orthorhombic ordered Pd2AgZn0.5Hg0.5 [Pmmm], 3 + 3 superlattice
functional: r2SCAN
calculated band gap: 0.0 eV

tetragonal Pd-Co-Ni compound Pd4CoNi [P4/nmm]
functional: EAM (force field)
Hill shear modulus: 55.47 GPa
Young's modulus (Voigt–Reuss–Hill average): 151.1 GPa
C11: 272.1 GPa
C12: 115.8 GPa
C13: 163.0 GPa
C33: 217.3 GPa

cubic Li-Pd compound LiPd2 [Fd-3m]
functional: HSE06
calculated band gap: 0.0 eV

tetragonal magnesium tin selenide (MgSnSe2) [P4/nmm], 2 + 2 superlattice
functional: PBEsol
atomic volume: 24 Å³ per atom

cubic niobium aluminum antimonide (Nb6AlSb) [Pm-3], 1 + 1 superlattice
functional: SevenNet-0 (machine-learned potential)
heat of formation: -0.2 eV/atom

UCo2Pt2Sn [P-4m2], 2 + 2 superlattice
functional: LDA
remark: doubtful
net spin moment: 0.0 μB per atom

orthorhombic ordered Mg0.75Zn0.25Se0.5Te0.5 [Pmm2]
functional: r2SCAN
heat of formation: -1.1 eV/atom

trigonal Zr-Pd-Zn-Ga compound Zr2Pd4ZnGa [P-3m1], 1 + 1 superlattice
functional: HSE06
density of electronic states g(E) within roughly 0.4 eV on either side of the Fermi level: 0.469 states/eV per atom